At the HSE06, with the vacuum from r2SCAN+rVV10 level, a (10-1) slab of Ga$_2$CdSe$_2$S$_2$ (C2, #5) shows a HSE06 ionisation potential (IP) for the lowest-energy facet of 7.31 eV and an EA (HSE06) of 4.46 eV.
At the HSE06, with the vacuum from r2SCAN+rVV10 level, the (100) surface of Zn2SiSe4 (I-4) shows a HSE06 ionisation potential (IP) for the lowest-energy facet of 6.65 eV and an EA (HSE06) of 3.83 eV.
According to HSE06, with the vacuum from r2SCAN+rVV10, the (0001) surface of GaAlS3 (R-3m) has a HSE06 ionisation potential (IP) for the lowest-energy facet of 7.86 eV and an EA (HSE06) of 5.18 eV.